Simulation summary

Q: What does r2SCAN give for the H_i^{×} defect in PdCo3N (Pm-3m, cubic) (35-atom cell, from the pure elements)?
A: The energy of formation is 0.3 eV.

Task: estimate the HSE06 result for the Al_Y^{×} defect in AlSc2Y (P4/mmm, tetragonal) (32-atom cell, from the pure elements) (remark: doubtful: it includes the strain energy of another functional's geometry).
Answer: energy of formation -0.4 eV

Q: What does r²SCAN-L give for the V_S^{×} defect (site 5 of 7) in ordered CdS0.875Se0.125 (P3m1, trigonal) (48-atom cell, from the pure elements) (remark: doubtful: it includes the strain energy of another functional's geometry)?
A: The energy of formation is 2.8 eV.

Task: estimate the PET-MAD-S 1.6 (machine-learned potential) result for the C_i^{×} defect in Y5C (R-3m, rhombohedral) (24-atom cell, Y-rich).
Answer: energy of formation 0.0 eV

Task: estimate the PBEsol+D3 result for the N_P^{×} defect (site 2 of 5) in AlGa5NP5 (Pm, monoclinic) (24-atom cell, from the pure elements) (remark: doubtful: it includes the strain energy of another functional's geometry).
Answer: energy of formation 0.0 eV

Task: estimate the AM05 result for the V_Sn^{×} defect (site 2 of 2) in ordered Sn0.25Si0.25Ge0.5 (C222, orthorhombic) (24-atom cell, from the pure elements) (remark: doubtful: it includes the strain energy of another functional's geometry).
Answer: energy of formation 2.5 eV

Q: What does PBEsol give for the V_Sc^{×} defect (site 1 of 3) in Sc3LaO6 (R3, rhombohedral) (40-atom cell, from the pure elements)?
A: The energy of formation is 13.3 eV.

Q: What does r2SCAN give for the Sr_Pt^{×} defect (5-fold site) in Pt3RuSr2Ge4 (P-4m2, tetragonal) (30-atom cell, from the pure elements)?
A: The energy of formation is 3.6 eV.

Q: What does AM05 give for the V_Ge^{×} defect (5-fold site) in ordered LaZn2Sn0.5Ge1.5 (P-4m2, tetragonal) (30-atom cell, from the pure elements) (remark: doubtful: it includes the strain energy of another functional's geometry)?
A: The energy of formation is 0.0 eV.

Task: estimate the BEEF-vdW result for the V_O^{×} defect (site 2 of 2) in Zr2O (P-31m, trigonal) (27-atom cell, Zr-rich) (remark: doubtful: it includes the strain energy of another functional's geometry).
Answer: energy of formation -0.1 eV

Task: estimate the r2SCAN result for the V_Cu^{×} defect in Cu3Fe4DyO12 (Im-3, cubic) (40-atom cell, from the pure elements) (remark: doubtful: it includes the strain energy of another functional's geometry).
Answer: energy of formation 1.1 eV

Task: estimate the LDA result for the In_i^{×} defect in ordered In0.875Ga0.125P0.875Sb0.125 (Cm, monoclinic) (32-atom cell, from the pure elements) (remark: doubtful: it includes the strain energy of another functional's geometry).
Answer: energy of formation 2.6 eV

Task: estimate the PBEsol+D3(BJ) result for the V_Al^{×} defect (next to 2 As and 2 P) in ordered Ga0.5Al0.5P0.75As0.25 (Pm, monoclinic) (32-atom cell, from the pure elements) (remark: doubtful: it includes the strain energy of another functional's geometry).
Answer: energy of formation 4.3 eV

Task: estimate the r2SCAN result for the V_La^{×} defect in YLaO3 (P-6m2, hexagonal) (30-atom cell, from the pure elements).
Answer: energy of formation 11.3 eV

Q: What does r2SCAN give for a neutral S vacancy (site 4 of 7) in CdZn7S7Se (Pm) (32-atom cell, from the pure elements)?
A: The energy of formation is 4.0 eV.

Q: What does PBEsol give for the V_Au^{×} defect in Au3RbSi (R3, rhombohedral) (35-atom cell, from the pure elements)?
A: The energy of formation is 0.1 eV.